Simulation summary

Within MACE-MPA-0 (machine-learned potential), Cr2FePd2 (Cmcm, orthorhombic) (remark: doubtful: it relaxed to a cell whose proportions differ from the given one's by over 8%) is found to have a transverse speed of sound in a polycrystal of 2.261 km/s and an elastic Debye temperature of 317.4 K.
Co3PtNi2 (P3m1, trigonal) was studied in PBEsol, where its transverse speed of sound in a polycrystal equals 3.177 km/s and its elastic Debye temperature equals 467.6 K.
Within PET-OMAD-S (machine-learned potential), Cs2ScAlTe4 (C2) is found to have a transverse speed of sound in a polycrystal of 1.082 km/s and an elastic Debye temperature of 104.5 K.
Within PBEsol, K2CaZnSTe2 (Cm) is found to have a transverse speed of sound in a polycrystal of 1.681 km/s and an elastic Debye temperature of 175.2 K.
In3AlSbP3 (Pm) was studied in PBEsol, where its transverse speed of sound in a polycrystal equals 2.461 km/s and its elastic Debye temperature equals 276.2 K.
Within SevenNet-0 (machine-learned potential), Sc2Mn2Ni3Rh (Fmmm, orthorhombic) (remark: doubtful: it relaxed to a cell whose proportions differ from the given one's by over 8%) is found to have a transverse speed of sound in a polycrystal of 2.077 km/s and an elastic Debye temperature of 286.7 K.
Ti6TaMoGe4 (C2/m, monoclinic) was studied in MACE-MPA-0 (machine-learned potential), where its transverse speed of sound in a polycrystal equals 2.798 km/s and its elastic Debye temperature equals 372.3 K.
Ca2MgSe3 (Immm, orthorhombic) was studied in PBEsol, where its transverse speed of sound in a polycrystal equals 2.968 km/s and its elastic Debye temperature equals 341.3 K.